| Crystal | Symmetry | Method | Result |
|---|---|---|---|
| Hf2Ti2MoN5 | I4mm | DFT (PBEsol) | volume 10.3 Å³/atom |
| monoclinic LuScSi2O7 | C2, #5 | r2SCAN meta-GGA | formation energy -3.47 eV/atom |